DFT results

tetragonal Ca3Mg6Si5 [P4mm, no. 99] / r2SCAN / computed energy gap: 0.00 eV
orthorhombic FeSnO3F [Amm2, no. 38], temperature: 300, grain: 20 / r2SCAN+U (remark: without scattering by spins) / lattice thermal conductivity along the most conductive direction at 300 K (BTE, r2SCAN+U): 15.31 W/(m·K) / average κL at 300 K without isotope scattering (r2SCAN+U, phonon BTE): 11.75 W/(m·K) / κL along a at 300 K (BTE, r2SCAN+U): 15.31 W/(m·K) / b-axis lattice thermal conductivity κl at T = 300 K from Boltzmann transport theory at the r²SCAN+U level: 11.87 W/(m·K) / lattice thermal conductivity along the c axis at 300 K (BTE, r2SCAN+U): 7.65 W/(m·K)